| compound | case | method | result |
|---|---|---|---|
| clean AlAs(110) | reaction Al(CH3)3(g) → Al(CH3)2* + CH3* (dissociative adsorption; Al(CH3)2 goes to the As atom and CH3 to the Al atom) at two bonded surface atoms (bare Al and bare As), 1.36 nm² cell | r2SCAN+rVV10 | d(Al–As) at the TS (bond formed) 2.42 Å; d(C–Al) at the TS (bond formed) 1.99 Å; transition-state interatomic distance of the Al–C bond broken in the reaction 2.88 Å; lower bound on the imaginary frequency of the transition state 33 cm^-1 |
| clean β2(2×4)-reconstructed GaAs(001) | reaction Al(CH3)3(g) → Al(CH3)2* + CH3* (dissociative adsorption) at the two atoms of one dimer (bare As and bare As), topmost dimer, cell area 2.55 nm² | r2SCAN+rVV10 | d(Al–As) at the TS (bond formed) 4.24 Å; d(C–As) at the TS (bond formed) 2.16 Å; transition-state interatomic distance of the Al–C bond broken in the reaction 2.40 Å; lower bound on the imaginary frequency of the transition state 97 cm^-1 |